With rev-vdW-DF2, we obtain for the reaction Ti(CH3CH(CH3)O)(CH3C(CH3)O)* → Ti(CH3CH(CH3)O)* + CH3C(CH3)O* on Al-terminated Al3Ti(110) (remark: the saddle has no imaginary mode on a rigid slab) a d_TS(Ti-O), breaking bond of 3.87 angstrom and a zero-point energy correction to the forward activation energy of 0.00 eV.